DFT results

tetragonal CrAl$_2$ScN in P4/mmm, no. 123 by PBEsol (remark: doubtful) → net moment 0.10 μB/atom